First-principles data

r2SCAN ΔSCF on HSE06+D3(BJ) geometries predicts that a Mo atom (bonded to 1 F at 2.19 Å and 5 S at 2.37 to 2.38 Å; bonded to the added F; 3.0 Å into the monolayer MoS2 from the other interface) at an S vacancy with added 2 F (charge +2; 1.2 Å into the monolayer MoS2 from the interface) in a stack of amorphous SiO2 on monolayer MoS2 (remark: atoms' shifts narrowly missed their lab check; one small model of the interface) has a Mo 3d core-level binding-energy shift relative to the mean line inside the defect-free monolayer MoS$_{2}$ of 1.19 eV.